Computed values

When the gas-phase protolysis TaH(CH3)2Cl2 + H2 → TaH2(CH3)Cl2 + CH4 is calculated with ωB97X-D3(BJ), the new Ta–H bond length in the first product is 1.75 Å, the Mayer's bond order for the new tantalum-hydrogen bond in the first-listed product is 0.99, the first product's Hirshfeld charge on tantalum is 0.59 e, the new H–C bond length in the second product is 1.10 Å and the MBO(H–C) for the new bond in the second product is 1.00.
When the recoil ejection of AlF from the surface of initially bare Al(111), then modified (added F: 10.9 per nm²) (kick along the outward normal to the group AlF as a whole, which has 4 Al-F bonds to the surface and whose Al lies 1.55 Å below the highest atom, 0.83 nm² cell at 0 K, one trajectory after a recoil of 8.323 eV, the departing fragment being the kicked atoms with any ligands that hung on them, less any that have broken away) is calculated with r²SCAN molecular dynamics, the kinetic energy associated with the fragment's normal velocity at 9.01 fs is 6.57 eV, the kinetic energy associated with the fragment's normal velocity at 21.26 fs is 3.25 eV, the kinetic energy associated with the fragment's normal velocity at 36.84 fs is 1.57 eV, the kinetic energy associated with the fragment's normal velocity at 59.1 fs is 0.88 eV, the kinetic energy associated with the fragment's normal velocity at 86.66 fs is 0.64 eV and the kinetic energy associated with the fragment's normal velocity at 119.35 fs is 0.84 eV.
We ran DFT (r2SCAN) on the Cl-Ge pair (Cl_O–Ge_Al) in corundum (alumina) (ground-state structure at each charge state q) (remark: not checked against measurements) and found that its lowest principal value of the defect elastic dipole, q = -2, Fermi energy at the valence-band maximum (expansion positive) is 32.2 eV, its intermediate principal value of the force dipole tensor (elastic dipole, positive for dilation of the crystal) in the -2 charge state, EF at the valence band top is 54.6 eV and its maximum eigenvalue of the elastic dipole tensor Pij for q = -2 and EF = E_VBM (positive = expansive) is 62.2 eV.
We ran r²SCAN+rVV10//rev-vdW-DF2 on the reaction NiCp(NO)* → Ni(Cp)* + NO* on Si-terminated NiSi2(111) precovered with 2.6 N(CH3)2 per nm² (1.15 nm² cell) (remark: the same calculation in rev-vdW-DF2 missed its lab check on clean surfaces' barriers; it binds differently on the clean surface) and found that its change in transition-state energy from the clean surface, with both energies relative to the gas is 0.13 eV.
We ran LAK ΔSCF on r²SCAN geometries on an O atom (neighbours Ga at 1.87 Å (which has 3 O), Zn at 1.90 Å (4 O), In at 2.06 Å (6 O); 2.95 Å from the defect) at an O vacancy with one H 2.1 Å away (charge -1; as H on metal; the missing O was bonded to 1 Ga and 3 Zn; the metals nearest to the vacant site are Ga at 1.5 Å, Zn at 1.7 Å, Zn at 1.8 Å, Zn at 2.0 Å and Zn at 3.3 Å) in amorphous multicomponent oxide with In, Ga and Zn cations in a mole ratio of 1:1:2 (remark: not checked against measurements; a learned potential made the glass; it may ionize in a larger cell; metals trap two of the electrons, and in HSE06 such forms are almost never as stable as charge +1; without the cell's charged background, about 0.2 eV higher per unit of positive charge) and found that its oxygen 1s core-level binding energy minus its mean value in the film without defects is -0.76 eV.
When the reaction TiBr4* → TiBr3* + Br* on Al-terminated γ-TiAl(110) precovered with 8.8 H per nm² (supercell area of 1.37 nm²) is calculated with harmonic transition-state theory on optB88-vdW//rev-vdW-DF2 (remark: the same calculation in rev-vdW-DF2 missed its lab check on clean surfaces' barriers; may be too fast, as any rise to the separated fragments isn't counted), the log10(kf/s⁻¹) at 200 °C is 9.5, the log10(kf/s⁻¹) at 300 °C is 10.1, the log10(kf/s⁻¹) at 400 °C is 10.5 and the log10 of the reactive sticking coefficient at 300 °C, neglecting site blocking by the layer is 0.0.
We ran hybrid DFT (HSE06) on Zn on Al's site next to Zr on Al's site in wurtzite AlN [P63mc] (in its lowest form at each charge) (remark: not checked against measurements) and found that its formation energy change ΔE_form of the defect in charge state 0 for a -1.5% hydrostatic change in cell volume is 240 meV, its formation energy change ΔE_form of the defect in charge state 0 for a +1.5% hydrostatic change in cell volume is -234 meV, its strain-induced shift in formation energy under -2% in-plane biaxial strain on (001), charge state q = 0 is 573 meV, its strain-induced shift in formation energy under +2% in-plane biaxial strain on (001), charge state q = 0 is -589 meV, its change in defect formation energy at -1% strain under uniaxial stress along [100] for charge state 0, most favorable orientation is 98 meV and its change in defect formation energy at +1% strain under uniaxial stress along [100] for charge state 0, most favorable orientation is -108 meV.
When Ti on In's site at the P core of the 30° Shockley partial in InP [F-43m] (Burgers vector 1/6⟨112⟩, line along ⟨110⟩, glide plane (111), core structure: glide set, with its core atoms paired along the line, one defect per 16.7 Å of line) is calculated with DFT (r2SCAN) (remark: not checked against measurements), the (+1/0) transition level above the bulk valence band maximum for the defect at the dislocation core is 0.60 eV and the bulk defect level (+1/0) above Ev is 0.66 eV.
When a Si atom occupying a Se lattice site in orthorhombic antimony selenide [#62] (4c Wyckoff site, 3 Sb neighbors, mean distance 2.87 Å) is calculated with DD-RSH-CAM, the nearest-neighbour Si–Sb distance, charge state -2 is 2.66 Å and the silicon displacement from the lattice site in the -2 charge state is 0.22 Å.
When the reaction CCCHCC* → CCCCC* + H* on Al/Co-terminated CoAl(110) precovered with 3.3 I per nm² (0.91 nm² cell) is calculated with harmonic transition-state theory on rev-vdW-DF2 (remark: this method missed its lab check on clean surfaces' barriers), the log10(kf/s⁻¹) at 200 °C is -8.1, the log10(kf/s⁻¹) at 300 °C is -4.3, the log10(kf/s⁻¹) at 400 °C is -1.5 and the log10 of the reverse rate constant in s⁻¹ at 300 °C, per site at unit coverages is -0.3.
We ran DFT (r2SCAN) on a Zn atom (bonded to 4 O; 2.93 Å from the defect) at interstitial H (charge -1; as H on metal; nearest metals Zn at 1.6 Å, Zn at 1.7 Å, Ga at 2.5 Å, Zn at 2.9 Å and Zn at 2.9 Å) in amorphous Ga-Zn oxide (Ga:Zn = 1:2) (remark: such values missed their lab check; a learned potential made the glass; usually not the lowest form at this charge; includes a lasting rearrangement of the glass) and found that its C_Q (e²qQ/h) of ⁶⁷Zn is 14.1 MHz and its EFG asymmetry parameter η is 0.81.
When an In atom (bonded to 5 O; 3.43 Å from the defect) at an O vacancy holding two H (charge 0; as two H on metals; the missing O was bonded to 2 In and 2 Zn; nearest metals In at 2.1 Å, Zn at 2.3 Å, In at 2.4 Å, Zn at 2.6 Å and Zn at 3.7 Å) in amorphous In-Ga-Zn oxide (In:Ga:Zn = 5:1:3) is calculated with DFT (r2SCAN) (remark: such values missed their lab check, which had only other elements; a learned potential made the glass; the sign means little, as η is near 1), the C_Q (e²qQ/h) of ¹¹⁵In is -180 MHz and the EFG asymmetry parameter η is 0.99.
When monoclinic La:HfO2 (space group P21/c) with 6.25% La on the cation sublattice, 1.56% compensating vacancies on the O sublattice and sequential dopant filling of adjacent cation layers perpendicular to the polar phase's c axis (unstrained Hf30La2O63 supercell) is calculated with hybrid DFT (HSE06) (remark: not checked against measurements), the smallest of the three pseudocubic lattice parameters is 5.173 Å, the length of the middle pseudocubic axis is 5.206 Å and the largest of the three pseudocubic cell lengths is 5.335 Å.
We ran r²SCAN+rVV10 on 1L MgCl2 sliding on 1L SnS2 in parallel orientation from AbC-AbC to AbC-BcA stacking (stacking order: bottom → top, anions: uppercase, in-plane lattices: strained to match) (remark: not checked against measurements) and found that its sliding barrier starting from the AbC BcA stacking configuration is 11.18 meV per unit cell, its sliding barrier per area (out of AbC BcA stacking) is 0.974 meV/Å², its barrier for layer sliding away from the AbC AbC registry is 11.04 meV per unit cell and its peak interlayer shear stress (out of AbC BcA stacking) is 234 MPa.
We ran r²SCAN+rVV10 on a single CuInP2S6-type layer of CuScP2Se6 (uniform polarization switching, lattice not relaxed, at the highest-energy point of the path) (remark: not checked against measurements) and found that its minimum Sc–Se distance for 6-fold coordinated Sc is 2.69 Å, its longest Sc–Se bond distance at the 6-coordinate Sc site is 2.77 Å, its minimum Cu–Se distance for 6-fold coordinated Cu is 2.43 Å and its longest Cu–Se bond distance at the 6-coordinate Cu site is 3.28 Å.
When a C atom (bonded to 2 H, C and Zn, and to Ni of the surface) of intact adsorbed ZnEt2 on bare NiSi (010) substrate (Pnma axes, b < a, c) (at a coverage of 0.44/nm²) is calculated with RPBE ΔSCF on r²SCAN+rVV10 geometries (remark: its lab check passed, but had no case like this; the thin slab distorts; the surface is metastable, as it has a lower form; at best metastable, as a reacted form is lower), the C 1s binding energy (referenced to the Fermi level, calibrated to one measured line) is 283.57 eV.
When the O-F pair (O_F–F_i) in calcium fluoride (CaF2) [#225] (charge -1, C3v symmetry, local vibrational mode: the highest of 3, shared by the defect's O and F) is calculated with PBEsol at r²SCAN's lattice, the harmonic vibrational frequency is 479 cm-1.
When an O atom (bonded to 3 In and 1 Zn; 3.48 Å from the defect) at interstitial H (charge -1; as H on metal; nearest metals In at 1.8 Å, Zn at 1.9 Å, Ga at 2.3 Å, In at 2.6 Å and In at 3.5 Å) in amorphous In-Ga-Zn oxide (In:Ga:Zn = 2:3:1) is calculated with LAK on r²SCAN geometries (remark: such values missed their lab check; a learned potential made the glass; usually not the lowest form at this charge; includes a lasting rearrangement of the glass), the ¹⁷O NMR quadrupolar coupling parameter C_Q is 1.11 MHz.
We ran LAK with a full core hole on r²SCAN geometries on an O atom (neighbours Zn at 2.03 Å (which has 4 O), In at 2.10 Å (5 O), Zn at 2.10 Å (4 O), In at 2.20 Å (5 O)) in amorphous oxide of In and Zn in the atomic ratio 1:1 (undefected host, quenched structure no. 7, broadening width 1 eV, energies corrected to reproduce the experimental peak in ZnO) (remark: not checked against measurements; a learned potential made the glass) and found that its absolute height of the 1st of 3 peaks in the oxygen K-edge absorption spectrum is 0.91 Mb, its oxygen K-edge photoabsorption cross section at peak 2 of 3 is 0.79 Mb and its σ_abs at the 3rd of 3 O K-edge peaks is 0.48 Mb.
We ran ωB97M-V//ωB97X-D3(BJ) on gaseous RuCl2F2 and found that its energy of the triplet relative to the quintet is 2.4 kJ/mol and its energy of the singlet relative to the quintet is 2.2 kJ/mol.
When the band of the bend of SiH bonded to three Si (4 modes per cell) at the reacting site after the step B2H6(g) → BH3* + BH3(g) (at two neighbouring top atoms (bare Si and bare Si)) on otherwise H-covered Si(111) (1.2 nm² cell) is calculated with r²SCAN+rVV10 (remark: not checked against measurements; the product may have lower forms), the out-of-plane IR intensity per cell is 0.1 km/mol.
We ran HSE06 ΔSCF on r²SCAN geometries on an In atom (neighbours O at 2.13, 2.14, 2.14, 2.23 and 2.27 Å; nearest metal Ga at 3.02 Å; 2.33 Å from the defect) at an O vacancy (charge +2; the missing O was bonded to 2 In and 1 Ga; nearest metals In at 2.3 Å, Ga at 2.6 Å, In at 2.8 Å, Zn at 3.0 Å and In at 3.8 Å) in amorphous multicomponent oxide with In, Ga and Zn cations in a mole ratio of 4:1:1 (remark: not checked against measurements; a learned potential made the glass; without the cell's charged background, about 0.2 eV higher per unit of positive charge) and found that its indium 3d core-level binding energy minus its mean value in the film without defects is 0.96 eV.
When the reaction SiBr2N(CH3)2* → N(CH3)2* + SiBr2* on Sc/Si-terminated ScSi(010) (axes c < a < b) is calculated with harmonic transition-state theory on r²SCAN+rVV10//rev-vdW-DF2 (remark: the same calculation in rev-vdW-DF2 missed its lab check on barriers; only an estimate, as no saddle converged; further bonds break past the saddle), the log10(kf/s⁻¹) at 200 °C is 5.6, the log10(kf/s⁻¹) at 300 °C is 6.9, the log10(kf/s⁻¹) at 400 °C is 7.9 and the log10 of the reverse rate constant in s⁻¹ at 300 °C, per site at unit coverages is 0.5.
We ran rev-vdW-DF2 on r²SCAN+rVV10 geometries on one O atom on free-standing graphene with a six-atom hole (one ring) whose 6 rim atoms each carry one F (remark: r2SCAN+rVV10 missed the one such barrier measured; only between two bound sites, not for getting free; partly strain, at r2SCAN+rVV10's lattice constant) and found that its Ea for sheet penetration from the landing site is 0.92 eV.
When an O atom (bonded to 1 Ga and 2 Zn; 3.09 Å from the defect) at interstitial H (charge -1; as H on metal; nearest metals Zn at 1.6 Å, Zn at 1.8 Å, Ga at 2.8 Å, Zn at 2.9 Å and Zn at 2.9 Å) in amorphous oxide of Ga and Zn in the atomic ratio 1:1 is calculated with DFT (r2SCAN) (remark: such values missed their lab check; a learned potential made the glass; usually not the lowest form at this charge), the ¹⁷O NMR quadrupolar coupling parameter C_Q is 3.56 MHz and the EFG asymmetry parameter η is 0.60.
When a Ti atom occupying an Al lattice site in Al1 As8 Ga7 [#216] (ordered alloy) is calculated with DFT (r2SCAN) (remark: the spin is unsure), the N_unpaired (q = +1) is 0.0, the N_unpaired (q = 0) is 1, the N_unpaired (q = -1) is 2, the m_loc(Ti), q = 0, PAW-sphere projection is 0.86 Bohr magnetons and the m_loc(Ti), q = -1, PAW-sphere projection is 1.40 Bohr magnetons.
When the Ge-H pair (Ge_Y–H_i) in cubic yttrium oxide (charge -1, spin 1/2, on the Y site with 6 O at a mean 2.28 Å, about C1 symmetry, nucleus: O with 1 H at 0.99 Å and 3 Y at 2.28 to 2.38 Å, 3.23 Å from the atom with the most spin) is calculated with hybrid DFT (HSE06) (remark: this charge is never the stable one), the PAW-sphere p spin population of the atom is 0.029 electrons.
We ran harmonic transition-state theory on RPBE//rev-vdW-DF2 on the surface reaction CH3N(C)CH2CHCH2_ads → CH3N(C)CH2CCH2_ads + H_ads on single-crystal Ni(111) and found that its log10(kf/s⁻¹) at 200 °C is 6.0, its log10(kf/s⁻¹) at 300 °C is 7.2, its log10(kf/s⁻¹) at 400 °C is 8.1 and its log10 of the reverse rate constant in s⁻¹ at 300 °C, per site at unit coverages is 8.0.
When zinc substituting for copper at the coincidence interface of Al-terminated θ-phase CuAl2(001) with TiN(001) (solute occupying an Cu site 2.2 Å from the interface plane, one per 0.72 nm², surface cells matched 1:4, rotated by 0°, TiN strained 0.3% and 0.3%) is calculated with DFT (r2SCAN) (remark: not checked against measurements; an idealized interface, with no sites tried inside the TiN), the ΔE_seg from a substitutional site in bulk CuAl2 (negative = attractive) is 0.19 eV.
We ran PBEsol ΔSCF on r²SCAN+rVV10 geometries on a surface O atom (bonded to H and Si, and to Mo of the adsorbate; donating an H bond to O; 3.0 Å below the adsorbate-free surface's top heavy atom) beside intact adsorbed MoF6 on amorphous SiO2 with surface densities of 2.1 OSi(CH3)3 and 2.1 OH per nm² (at a coverage of 0.69/nm²) (remark: its lab check passed, but had no case like this; one small patch, and a learned potential made the glass; the surface is metastable, as it has a lower form; at best metastable, as a reacted form is lower) and found that its O 1s binding energy (referenced to the vacuum level of the adsorbate-free surface, calibrated to one measured line) is 538.37 eV and its O 1s binding energy shift relative to the substrate peak is 0.82 eV.
We ran DFT (r2SCAN) on decohesion between adjacent (100) planes in vanadium (V) [#229] (cleaved between atomic layers spaced 1.49 Å apart) (remark: r2SCAN probably overstates the clean faces' magnetism) and found that its traction at a rigid opening displacement of 1.05 Å is 25.2 GPa, its traction at a rigid opening displacement of 1.4 Å is 21.5 GPa, its traction at a rigid opening displacement of 1.9 Å is 13.4 GPa, its traction at a rigid opening displacement of 2.6 Å is 6.54 GPa and its traction at a rigid opening displacement of 3.6 Å is 2.01 GPa.
When an O atom (bonded to 2 In and 2 Ga; 3.31 Å from the defect) at an O vacancy (charge 0; the missing O was bonded to 2 In and 1 Ga; nearest metals In at 1.9 Å, In at 2.1 Å, Ga at 2.1 Å, In at 3.4 Å and In at 3.5 Å) in amorphous oxide of In and Ga in the atomic ratio 3:1 is calculated with DFT (r2SCAN) (remark: not checked against measurements; a learned potential made the glass; it may ionize in a larger cell; with the core hole its sign may differ), the O 1s BE shift (initial state only) vs. mean O BE of the defect-free film is 0.50 eV and the initial-state O 1s core-level binding energy shift relative to the same atom in the defect-free structure is 0.00 eV.